Task: estimate the r²SCAN result for an In atom (bonded to 6 O; 3.67 Å from the defect) at an O vacancy (charge +2; the missing O was bonded to 3 In and 1 Zn; nearest metals In at 2.1 Å, Zn at 2.2 Å, In at 2.4 Å, In at 2.9 Å and Ga at 3.0 Å) in InGaZnO4 in the amorphous phase (remark: such values missed their lab check, which had only other elements; a learned potential made the glass).
Answer: quadrupole coupling C_Q of ¹¹⁵In 315 MHz and field-gradient asymmetry η 0.51